Computed values

1. awaruite (FeNi₃), transition: Curie: r²SCAN linear response, Monte Carlo Curie temperature from linear response 1482 K; vs experiment: Curie temperature 620 °C, or 893 K (awaruite)
2. Fe₃Co₃Rh₂ (Amm2), transition: Curie: r²SCAN linear response, Monte Carlo Curie temperature from linear response 1825 K